With r²SCAN+rVV10, we obtain for the etch step (*O)SiF3 + CF2(g) → SiF3-CF2-*O (CF2 inserting into the Si-O back bond; once the site has reacted with 1 HF) on amorphous SiO2 with 4.1 F per nm² (at a site with one Si that starts bonded to F at 1.56, F at 1.57, F at 1.57 and O at 1.61 Å, whose 1.61 Å bond breaks, 1.45 nm² cell) (remark: one patch of a glass that a learned potential made; one site of one small amorphous model; the surface is metastable, as it has a lower form) a ZPE correction to the activation energy from the adsorbed state of 0.06 eV, a ZPE correction to the transition-state energy relative to the separated reactants of 0.08 eV, a vibrational zero-point correction to ΔE_ads of the unreacted molecule of 0.02 eV and a ΔE_ZPE for forming the product from the separated reactants of 0.12 eV.
With r²SCAN with half a core hole, we obtain for an O atom (neighbours Ga at 1.80 Å (which has 4 O), Ga at 1.85 Å (4 O), In at 2.24 Å (6 O)) in non-crystalline InGaZnO4 formed by cooling at 270 kelvin per picosecond (defect-free, quenched sample 2, 1 eV broadening, energy scale calibrated to ZnO's measured peak) (remark: such values missed their lab check; a learned potential made the glass) an O K-edge absorption onset at a cross section of 0.25 Mb of 532.58 eV, a centre of gravity of the oxygen K-edge X-ray absorption spectrum over 528–548 eV of 538.94 eV, an E_peak (O K-edge XAS, peak 1 of 2) of 535.1 eV and an O K-edge XAS peak position (peak 2 of 2) of 540.9 eV.
With DD-r²SCAN, we obtain for N_O in B4 zinc(II) oxide (net spin 1 μB at charge 0 and 0 μB at charge -1) (remark: this level is far from its measurements; such values missed their lab check) a vertical emission energy for radiative capture of an electron by the defect in charge state 0 of 0.53 eV, a vertical optical transition energy for electron ionization at q = -1 of 2.16 eV, a vertical emission energy for radiative capture of a hole by the defect in charge state -1 of 1.19 eV and a Franck-Condon photoionization energy for hole release from charge 0 of 2.82 eV.
With r²SCAN+rVV10, we obtain for the band of the rock of CH3 bonded to O (4 modes per cell) at the reacting site after the step Si-H* + Si(nPr)(OMe)3 → Si-Si(nPr)(OMe)2* + MeOH on H/Si(100)-(2×1) at 1 ML coverage (one H on each dimerized Si) (1.2 nm² cell) (remark: the product may have lower forms) a harmonic frequency ω of the band's lowest-frequency mode of 1165 cm^-1 and a harmonic vibrational frequency of the band's highest mode of 1196 cm^-1.
With transition-state theory on rev-vdW-DF2//r²SCAN+rVV10, we obtain for the reaction Ru(tmm)(CO)3 → Ru(tmm)(CO)2* + CO* (Ru(tmm)(CO)3 = tricarbonyl(trimethylenemethane)ruthenium) at a full inhibitor layer of ethanethiol (bound by EtSH → C2H5S* + ½ H2; 6.3 per nm²) on bare Ru(0001) (1.57 nm² cell, gas at 10 Pa) (remark: not checked against measurements; a higher saddle may lie on the way; a spectator ligand has slipped on or left its metal; an unconfirmed saddle; the inhibitors move aside, over an unknown barrier; the product can fall back, so it assumes a further step that takes 1 s; with estimated vibrations) a log₁₀ of the net reaction rate per surface site (s⁻¹) at 150 °C, side reactions ignored of -42.4, a log₁₀ of the net reaction rate per surface site (s⁻¹) at 250 °C, side reactions ignored of -37.0 and a log₁₀ of the net reaction rate per surface site (s⁻¹) at 350 °C, side reactions ignored of -33.3.
With transition-state theory on optB88-vdW//r²SCAN+rVV10, we obtain for benzenethiol adsorbed on Mo(110) (clean surface) (1.12 nm² cell) (remark: not checked against measurements) an Arrhenius Ea for molecular desorption at 250 °C of 3.17 eV, a log10 k_des (k_des in s⁻¹) for desorption of the intact molecule at 150 °C of -17.9, a log10 k_des (k_des in s⁻¹) for desorption of the intact molecule at 250 °C of -10.7, a log10 k_des (k_des in s⁻¹) for desorption of the intact molecule at 350 °C of -5.8 and a log10 k_des (k_des in s⁻¹) for desorption of the intact molecule at 450 °C of -2.3.
Calculations on Y_Hf in m-hafnia (charge +1, spin 1, about C1 symmetry, nucleus: O with 3 Hf at 2.05 to 2.16 Å, 2.67 Å from the atom with the most spin) with HSE06 (remark: a lower, rearranged state exists) yield a Fermi contact hyperfine coupling a_iso of ¹⁷O of -4.54 MHz, an electron–nuclear dipolar coupling constant T for ¹⁷O (A∥ = A_iso + 2T) of -4.46 MHz, a ¹⁷O NQCC of 0.90 MHz, an electric field gradient asymmetry parameter of 0.63, a spin density integrated over the atom's Voronoi cell of 0.056 electrons and a site-projected net spin of s character (PAW sphere) of 0.002 electrons.